Calculated properties

Crystal & Space group & Method & Remark & Result & expt. \\
\hline
BiTaO$_{4}$(100) [Pnna] contacted by Au(111) [Fm-3m], lattice match 2 & - & r2SCAN+rVV10 with HSE06 band edges & this method failed a lab check: a barrier's change between two metals on one substrate & Φ$_{Bn}$ 1.71 eV; Φ$_{Bp}$ 2.50 eV & - \\
Cu$_{2}$S(100) [P4$_{3}$2$_{1}$2]/Rb$_{3}$AuO(110) [Pm-3m] heterostructure & - & r2SCAN+rVV10 with HSE06 band edges & - & VBM of Cu$_{2}$S relative to Rb$_{3}$AuO -0.681 eV; CBM of Cu$_{2}$S relative to Rb$_{3}$AuO -0.337 eV & - \\
Ni(100)/ML MoSSe (S side down) contact & - & r2SCAN+rVV10 with HSE06 band edges & this method failed a lab check: a barrier's change between two contacts, against spectra & Φ$_{Bn}$ 0.676 eV; Φ$_{Bp}$ 1.27 eV & - \\
Si$_{3}$Ge(110) [P-4m2] [diamond structure (100)]/InGa$_{3}$N$_{4}$(010) [Cm] [wurtzite (11-20)] heterostructure & - & r2SCAN+rVV10 with HSE06 band edges & - & VBM of Si$_{3}$Ge relative to InGa$_{3}$N$_{4}$ 1.67 eV; CBM of Si$_{3}$Ge relative to InGa$_{3}$N$_{4}$ 0.304 eV & - \\
InP(110) [F-43m]/SrZrN$_{2}$(10-14) [R-3m] heterostructure & - & r2SCAN+rVV10 with HSE06 band edges & - & VBM of InP relative to SrZrN$_{2}$ -0.351 eV; CBM of InP relative to SrZrN$_{2}$ -0.117 eV & - \\
LiPd4Cd8 & I4/mmm & DFT (r2SCAN) & the crystal is unstable & −ΔE for reaction with Mg(s) 1.19 eV per Mg atom & - \\
BaPbO$_{3}$(100) [Imma]/BaF$_{2}$(110) [Fm-3m] heterostructure, lattice match 2 & - & r2SCAN+rVV10 with HSE06 band edges & - & VBM of BaPbO$_{3}$ relative to BaF$_{2}$ 3.16 eV; CBM of BaPbO$_{3}$ relative to BaF$_{2}$ -5.15 eV & - \\
InAlAs$_{2}$(110) with a Pt overlayer & - & r2SCAN with HSE06 band edges & this method failed a lab check: a barrier's change between two contacts on one III–V crystal; this method failed a lab check: a barrier's change between two nitrides or other such compounds on Si or Ge & Φ$_{Bn}$ 0.543 eV; Φ$_{Bp}$ 0.817 eV & - \\
RbErO$_{2}$(0001) [R-3m]/InSe(0001) [P6$_{3}$/mmc] heterostructure & - & r2SCAN+rVV10 with HSE06 band edges & 4f levels left out & VBM of RbErO$_{2}$ relative to InSe 0.730 eV; CBM of RbErO$_{2}$ relative to InSe 4.70 eV & - \\
Pd(111)/spinel-structured ZnGa$_{2}$O$_{4}$(001) interface & - & r2SCAN+rVV10 with HSE06 band edges & - & Φ$_{Bn}$ 1.67 eV & - \\
hafnon (hafnium(IV) silicate) & - & hybrid DFT (HSE06) & - & computed energy gap 7.24 eV & HfSiO4 (amorphous): band gap = 6.0 eV \\
Pd(001)/SrO-terminated cubic perovskite-structured SrTiO$_{3}$(001) interface & - & r2SCAN+rVV10 with HSE06 band edges & - & Φ$_{Bn}$ 1.50 eV & - \\